First-principles data

Formula, Space group, Case, Theory, Remark, Result
diamond cubic elemental silicon, "Fd-3m, no. 227", "B_{Si}–Au_{Si} pair, charge 0, spin 1, about C1 symmetry, nucleus: Si with 3 Si at 2.34 to 2.37 Å and 1 Au at 2.49 Å, 4.07 Å from the atom with the most spin", PBEsol on HSE06 geometries, the ground state is unsure, Voronoi spin population of the atom 0.196 electrons
β-trisilicon tetranitride, -, "point defect Y_{Si}, charge 0, spin 1/2, about Cs symmetry, nucleus: Si with 4 N at 1.71 to 1.75 Å, 1.73 Å from the atom with the most spin", HSE06, -, Voronoi spin population of the atom -0.001 electrons; l = 0 projected spin population in the atom's PAW sphere -0.003 electrons; atomic p spin population ρp (PAW sphere) -0.008 electrons; atomic d spin population ρd (PAW sphere) 0.005 electrons
4H-carborundum, -, "point defect Cu_{Si}, 4H polytype, charge -2, spin 1/2, on the hexagonal site of Si, about Cs symmetry, nucleus: Cu with 4 C at 2.01 to 2.05 Å, part of the defect and with the most spin", PBEsol on HSE06 geometries, -, Voronoi spin population of the atom 0.321 electrons
monoclinic HfO2, P21/c, "La on Hf's site next to a vacancy of O, charge 0, spin 1/2, on the O site with 3 Hf at a mean 2.08 Å, about C1 symmetry, nucleus: Hf with 6 O at 2.06 to 2.17 Å, with the most spin", r2SCAN on HSE06 geometries, -, Voronoi spin population of the atom 0.235 electrons
zinc-blende SiGe, -, "V_{Si}–V_{Ge} pair, an ordered alloy, charge -3, spin 1/2, about C1 symmetry, nucleus: Si with 4 Ge at 2.41 to 2.45 Å, 5.69 Å from the atom with the most spin", PBEsol on HSE06 geometries, sensitive to the k-mesh, Voronoi spin population of the atom 0.037 electrons
alpha-quartz SiO2, P3221, "Ir on Si's site, charge -3, spin 1, about C1 symmetry, nucleus: Si with 3 O at 1.66 to 1.68 Å and 1 Ir at 2.23 Å, 2.23 Å from the atom with the most spin", HSE06, the ground state is unsure, Voronoi spin population of the atom -0.009 electrons; l = 0 projected spin population in the atom's PAW sphere -0.005 electrons; atomic p spin population ρp (PAW sphere) -0.007 electrons; atomic d spin population ρd (PAW sphere) -0.001 electrons